RhGaAl$_2$ (Cmcm, #63) by DFT (r2SCAN) -> mean Rh Bader volume 25.8 Å³, mean Ga Bader volume 15.4 Å³, mean Al Bader volume 9.7 Å³
NaLi$_2$RhH$_6$ (P$\bar{3}$m1, #164) by DFT (r2SCAN) -> mean Na Bader volume 11.1 Å³, mean Li Bader volume 3.9 Å³, mean Rh Bader volume 19.5 Å³, mean H Bader volume 11.0 Å³
Sc$_2$Ru$_2$Si$_2$C (C2/m, #12) by DFT (r2SCAN) -> mean Sc Bader volume 11.1 Å³, mean Ru Bader volume 19.4 Å³, mean Si Bader volume 16.5 Å³, mean C Bader volume 12.4 Å³
ThH2Br2 (R-3m, No. 166) by r2SCAN+rVV10 -> mean Th Bader volume 19.1 Å³, mean H Bader volume 6.0 Å³, mean Br Bader volume 34.5 Å³
Zr$_6$Co$_2$N (P2$_1$/c, #14) by DFT (r2SCAN) -> mean Zr Bader volume 17.5 Å³, mean Co Bader volume 22.5 Å³, mean N Bader volume 12.3 Å³
HT-YbPdSb by DFT (r2SCAN) -> mean Yb Bader volume 16.6 Å³, mean Pd Bader volume 22.3 Å³, mean Sb Bader volume 27.3 Å³
K$_2$CuCl$_4$·2H$_2$O (P4$_2$/mnm, #136) by r2SCAN+U -> mean K Bader volume 21.1 Å³, mean Cu Bader volume 10.4 Å³, mean O Bader volume 16.7 Å³, mean H Bader volume 1.9 Å³, mean Cl Bader volume 31.0 Å³
Sc$_6$Sb$_2$AsSe$_3$ (C2/m, #12) by DFT (r2SCAN) -> mean Sc Bader volume 11.7 Å³, mean Sb Bader volume 36.0 Å³, mean As Bader volume 31.0 Å³, mean Se Bader volume 30.7 Å³
Ca$_8$Ir$_2$Cu (Cm, #8) by DFT (r2SCAN) -> mean Ca Bader volume 19.3 Å³, mean Ir Bader volume 59.4 Å³, mean Cu Bader volume 51.3 Å³
ordered Sr$_3$In$_{1.5}$Al$_{0.5}$ (P2$_1$/m, #11) by DFT (r2SCAN) -> mean Sr Bader volume 24.2 Å³, mean In Bader volume 52.1 Å³, mean Al Bader volume 55.2 Å³
KIn$_5$Br$_6$ (C2/m, #12) by r2SCAN+rVV10 -> mean K Bader volume 21.4 Å³, mean In Bader volume 31.7 Å³, mean Br Bader volume 40.4 Å³
NaTl$_2$SrBr$_5$ (Cmc2$_1$, #36) by r2SCAN+rVV10 -> mean Na Bader volume 9.8 Å³, mean Tl Bader volume 32.6 Å³, mean Sr Bader volume 19.5 Å³, mean Br Bader volume 40.5 Å³
PaON (Pnma) by DFT (r2SCAN) -> mean Pa Bader volume 15.3 Å³, mean O Bader volume 11.4 Å³, mean N Bader volume 12.8 Å³
Y$_4$Rh$_3$Ga$_{16}$ (P4/mmm, #123) by DFT (r2SCAN) -> mean Y Bader volume 15.3 Å³, mean Rh Bader volume 20.0 Å³, mean Ga Bader volume 18.2 Å³
Y$_2$Cu$_5$Ga$_3$ (Ibam, #72) by DFT (r2SCAN) -> mean Y Bader volume 15.8 Å³, mean Cu Bader volume 16.3 Å³, mean Ga Bader volume 17.5 Å³
TiMn$_3$Co$_4$ (Im$\bar{3}$m, #229) by DFT (r2SCAN) -> mean Ti Bader volume 9.1 Å³, mean Mn Bader volume 11.1 Å³, mean Co Bader volume 13.4 Å³